Computed values

r2SCAN+rVV10 run on non-crystalline LaAlO3, reaction Al-O + CH3OH → Al-OCH3 + H-O of one molecule with one Al-O bond, at one 1.72 Å bond picked as typical, with the attacked Al bonded to 4 O, and the leaving O to 1 Al and 2 La at angles of 127° and 127° to the bond, in the product (remark: a learned potential made the glass; other bonds change too; the molecule splits at another bond first; the attacked bond doesn't fully break) finished: partial charge of the attacked aluminum from Bader analysis = 2.50 e, QTAIM charge of the leaving O atom = -1.44 e, Bader effective charge of the O atom originating from the molecule = -1.34 e, net Bader charge on the transferring H = 0.58 e